First-principles data

At the harmonic phonons in HSE06 (as a correction to r2SCAN's) level, MoSc2O6 in P321, No. 150 (element: O) shows a lowest ω_opt(Γ) from HSE06 (< 0 if imaginary) of -12 cm⁻¹, a HSE06 highest zone-center phonon frequency without the non-analytical correction of 843 cm⁻¹, a lowest phonon frequency at cell-doubling wavevectors (HSE06, negative if imaginary) of 49 cm⁻¹, a largest imaginary phonon frequency (HSE06, given as negative, 0 if none) of -12 cm⁻¹ and a maximum phonon frequency (HSE06) of 843 cm⁻¹. According to harmonic phonons in HSE06 (as a correction to r2SCAN's), Li2TiO3 (lithium metatitanate) in C2/m, No. 12 (element: Li) has a lowest ω_opt(Γ) from HSE06 (< 0 if imaginary) of 74 cm⁻¹, a HSE06 highest zone-center phonon frequency without the non-analytical correction of 692 cm⁻¹, a lowest phonon frequency at cell-doubling wavevectors (HSE06, negative if imaginary) of 79 cm⁻¹, a largest imaginary phonon frequency (HSE06, given as negative, 0 if none) of 0 cm⁻¹, a maximum phonon frequency (HSE06) of 777 cm⁻¹ and an average phonon frequency (HSE06) of 387 cm⁻¹.